DFT results

VTaP2 in Imm2, (100) slab, 6.4 Å thick | PBEsol | ⟨dNN⟩: 2.353 angstrom | film thickness (nucleus to nucleus): 5.205 angstrom | minimum nearest-neighbour distance: 2.249 angstrom
HfTiO4 in C2, (100) surface, 9.7 Å film | PBEsol | ⟨dNN⟩: 1.882 angstrom | film thickness (nucleus to nucleus): 9.123 angstrom | minimum nearest-neighbour distance: 1.790 angstrom
In3NPAs in P3m1, (11-20) surface, 6.0 Å film | PBEsol | ⟨dNN⟩: 2.340 angstrom | film thickness (nucleus to nucleus): 4.910 angstrom | minimum nearest-neighbour distance: 2.078 angstrom
PbMgO2 in P4/nmm, (100) slab, 9.6 Å thick | PBE | ⟨dNN⟩: 2.101 angstrom | film thickness (nucleus to nucleus): 9.099 angstrom | minimum nearest-neighbour distance: 1.892 angstrom
tetrataenite (NiFe), (110) slab, 8.7 Å thick | PBEsol | ⟨dNN⟩: 2.439 angstrom | film thickness (nucleus to nucleus): 6.965 angstrom | minimum nearest-neighbour distance: 2.422 angstrom
FeSb2, (010) film, about 13 Å thick, with As for the outermost Sb | PBEsol | ⟨dNN⟩: 2.431 angstrom | distance between the outermost atomic planes: 10.83 angstrom | dNN between a substituted site and the rest of the film: 2.273 angstrom
ScGaN2 in P3m1, (11-20) surface, 10.2 Å film | PBE | ⟨dNN⟩: 1.965 angstrom | film thickness (nucleus to nucleus): 8.685 angstrom | minimum nearest-neighbour distance: 1.873 angstrom
ZrSiN2O in Cc, (010) surface, 11.5 Å film | PBE | ⟨dNN⟩: 1.728 angstrom | film thickness (nucleus to nucleus): 10.26 angstrom | minimum nearest-neighbour distance: 1.613 angstrom
ordered PtGe0.5Si0.5 in Pmc2_1, (010) slab, 18.0 Å thick | PBEsol | ⟨dNN⟩: 2.416 angstrom | film thickness (nucleus to nucleus): 16.56 angstrom | minimum nearest-neighbour distance: 2.332 angstrom
trirutile-type lithium hexafluorotitanate, (001) slab, 9.1 Å thick | r2SCAN | ⟨dNN⟩: 1.880 angstrom | film thickness (nucleus to nucleus): 7.137 angstrom | minimum nearest-neighbour distance: 1.852 angstrom
Bi3Se2S in P-3m1, (11-20) slab, 4.5 Å thick | PBEsol | ⟨dNN⟩: 2.631 angstrom | film thickness (nucleus to nucleus): 2.329 angstrom | minimum nearest-neighbour distance: 2.579 angstrom
GeSi2C2Sn in P3m1, (11-20) surface, 3.5 Å film | LDA | ⟨dNN⟩: 1.909 angstrom | film thickness (nucleus to nucleus): 3.127 angstrom | minimum nearest-neighbour distance: 1.760 angstrom